PBEsol on HSE06 geometries run on diamond cubic Si (space group Fd-3m), Ga on Si's site next to interstitial Ni, charge 0, spin 1/2, about Cs symmetry, nucleus: Ni with 5 Si at 2.31 to 2.36 Å and 1 Ga at 2.37 Å, part of the defect and with the most spin (remark: not checked against measurements) finished: ⁶¹Ni quadrupole coupling constant = 2.37 MHz